DFT results

Within LAK on r2SCAN geometries, an In atom (bonded to 6 O; 3.62 Å from the defect) at interstitial H (charge -1; as a hydroxyl; nearest metals Ga at 2.3 Å, Ga at 2.4 Å, Ga at 2.7 Å, Zn at 2.7 Å and Zn at 2.7 Å) in amorphous InGaZnO4 (remark: such values missed their lab check, which had only other elements; a learned potential made the glass; the structure isn't a minimum in HSE06; it may ionize in a larger cell; metals trap two of the electrons, and in HSE06 such forms are almost never as stable as charge +1; includes a lasting rearrangement of the glass) is found to have a ¹¹⁵In NQCC (C_Q) of -183 MHz.